With DFT (r2SCAN), we obtain for rhombohedral YRh4Sn3 (space group R-3m) an electronic density of states at the Fermi level N(E_F) of 0.43 per eV per atom. With r2SCAN+U, we obtain for K2CoCl2F2 (space group C2/m) a 2p-projected electron count per F site in the occupied bands of 5.8 and a F 2p-band center vs. VBM (occupied states) of -2.89 eV. Calculations on cubic UPtSn (space group F-43m) with DFT (r2SCAN) yield a volume-normalised absorption cross-section of a small spherical particle in water over 400–700 nm of 12 μm²/μm³ and a volume-normalised absorption cross-section of a small spherical particle in water over 700–1350 nm of 3.6 μm²/μm³. With DFT (r2SCAN), we obtain for orthorhombic Ag3Ga (space group Imm2) an enthalpy of formation of 0.01 eV/atom. With r2SCAN shifted to the HSE06 gap + SOC, we obtain for BaBiSe3 (space group C2/m) a static refractive index n(0) of 3.43, an ε_inf of 11.8, a n(589 nm) of 3.23, a Δn (long-wavelength limit) of 0.957, a Δn(589 nm) of 1.907 and a photon energy hν at the 1 per micron onset of direct absorption of 1.12 eV. Calculations on orthorhombic SrMgH4 (space group Cmc2_1) with DFT (r2SCAN) yield a B/G ratio of 1.40, a longitudinal elastic wave velocity (v_l) of 5.52 km s⁻¹, a shear wave velocity of 3.34 km s⁻¹, an average elastic wave velocity v_m of 3.69 km s⁻¹, a Θ_D of 475 K and a theoretical minimum κ_L of 1.3 W/m·K. Calculations on RuIrF6 (space group P312) with DFT (r2SCAN) yield an E_coh with spin-orbit coupling of 3.92 eV/atom. With r2SCAN+rVV10, we obtain for tetragonal LiCuIn2Se4 (space group I-4) a Bader partial charge averaged over Li sites of 0.88 e, a Bader partial charge averaged over Cu sites of 0.42 e, a Bader partial charge averaged over In sites of 1.13 e and a Bader partial charge averaged over Se sites of -0.89 e.